Formula & Symmetry & Case & Method & Remark & Valence band maximum below the vacuum level [eV] \\
\hline
CuPt-ordered GaAlAs$_2$ & R3m, No. 160 & (11-20) slab, 6.0 Å slab & HSE06@PBE & - & 5.54 \\
theta-Al$_2$O$_3$ & C2/m, No. 12 & (001) slab, 10.9 Å slab & DFT-PBEsol & - & 6.64 \\
Ag$_3$In$_2$BiO$_6$ & C2/m, No. 12 & (010) slab, 5.1 Å slab & DFT-PBEsol & - & 4.90 \\
LiCl & P6$_3$mc, No. 186 & (10-10) slab, 6.8 Å slab & PBE+D3(BJ) & - & 7.75 \\
ε-InSe & P-6m2, No. 187 & 2D sheet, 2 layers thick & DFT (LDA) & - & 5.85 \\
K2Sb2HfS6 & P-3 & (10-10) surface, 5.9 Å film & DFT-PBEsol & - & 4.46 \\
SrSnS2 & P21/c & (010) surface, 17.5 Å film & rSCAN & - & 4.09 \\
Sb$_2$S$_3$ & C2/m, No. 12 & 2D sheet, 3 layers thick & HSE06@PBE & - & 6.19 \\
cubic BSb & - & (110) slab, 7.4 Å slab & vdW-DF-cx & - & 4.87 \\
KAlMo$_2$O$_8$ & P-3m1, No. 164 & (10-10) slab, 4.9 Å slab & DFT-PBE & - & 6.32 \\
MoSeTe & P-3m1, No. 164 & 2D sheet, 1-layer & DFT (LDA) & doubtful & 5.58 \\
AlCl3 (aluminium trichloride) & - & neutral vacant aluminum site (VAl) in a sheet, 32-atom cell & DFT-PBEsol & - & 7.37 \\